harmonic transition-state theory on optB88-vdW//rev-vdW-DF2 predicts that *CHCHCHCCH → *CHCCHCHC + *H over Ru(10-11) (remark: the same calculation in rev-vdW-DF2 missed its lab check on barriers) has a log10 kf(200 °C) in s⁻¹ of 10.2, a log10 kf(300 °C) in s⁻¹ of 10.8, a log10 kf(400 °C) in s⁻¹ of 11.2 and a log10 kb (s⁻¹ per site, unit coverages) at 300 °C of 6.9.

harmonic transition-state theory on optB88-vdW//rev-vdW-DF2 predicts that the N2H4* + O* → NH2NH* + OH* step on the (321) surface of Mo (remark: the same calculation in rev-vdW-DF2 missed its lab check on barriers; the barrier may be too low, as DFT didn't follow the whole path) has a log10 of the forward rate constant in s⁻¹ at 200 °C, per site at unit coverages of 9.0, a log10 of the forward rate constant in s⁻¹ at 300 °C, per site at unit coverages of 9.6, a log10 of the forward rate constant in s⁻¹ at 400 °C, per site at unit coverages of 10.0 and a log10 kb (s⁻¹ per site, unit coverages) at 300 °C of 6.3.

harmonic transition-state theory on rev-vdW-DF2 predicts that the reaction Rh(cod)(Cp)* → Rh(cyclo[CCHCHCHCH])(cod)* + H* on Rh(111) precovered with 5.1 O per nm² (1.57 nm² cell, cod: 1,5-cyclooctadiene) (remark: this method missed its lab check on clean surfaces' barriers; the barrier may be too high, as the path starts above the reactants' lowest state; may be too fast, as any rise to the separated fragments isn't counted) has a log10 kf(200 °C) in s⁻¹ of 8.1, a log10 kf(300 °C) in s⁻¹ of 9.0 and a log10 kf(400 °C) in s⁻¹ of 9.6.

harmonic transition-state theory on optB88-vdW//rev-vdW-DF2 gives the reaction CH2OH* → CH2* + OH* on Si-terminated C54-TiSi2(111) (remark: the same calculation in rev-vdW-DF2 missed its lab check on barriers) a log10 kf(200 °C) in s⁻¹ of 6.0, a log10 kf(300 °C) in s⁻¹ of 7.3, a log10 kf(400 °C) in s⁻¹ of 8.2 and a log10 kb (s⁻¹ per site, unit coverages) at 300 °C of -2.4.